Computed values

Crystal & Symmetry & Case & Theory & Result \\
\hline
β-gallium(III) oxide & - & phosphorus incorporated on the oxygen sublattice, on the 4i site with 3 Ga neighbours at a mean 1.87 Å & HSE06 hybrid DFT & distance from the P atom to its nearest neighbour, O (charge +5) 1.58 Å; displacement of the P atom from the lattice site (charge +5) 1.35 Å; distance from the P atom to its nearest neighbour, O (charge +1) 1.72 Å; displacement of the P atom from the lattice site (charge +1) 0.58 Å; distance from the P atom to its nearest neighbour, Ga (charge -1) 2.17 Å; displacement of the P atom from the lattice site (charge -1) 0.57 Å \\
ordered Hf₀.₅Zr₀.₅O₂ & No. 65 & phosphorus incorporated on the zirconium sublattice & r2SCAN meta-GGA & distance from the P atom to its nearest neighbour, O (charge +1) 1.57 Å; displacement of the P atom from the lattice site (charge +1) 0.68 Å; distance from the P atom to its nearest neighbour, O (charge -1) 1.68 Å; displacement of the P atom from the lattice site (charge -1) 0.53 Å \\
argutite (germania) & - & phosphorus incorporated on the oxygen sublattice & HSE06 hybrid DFT & distance from the P atom to its nearest neighbour, O (charge +5) 1.62 Å; displacement of the P atom from the lattice site (charge +5) 1.49 Å; distance from the P atom to its nearest neighbour, O (charge +3) 1.65 Å; displacement of the P atom from the lattice site (charge +3) 1.26 Å; distance from the P atom to its nearest neighbour, O (charge +1) 1.70 Å; displacement of the P atom from the lattice site (charge +1) 0.78 Å \\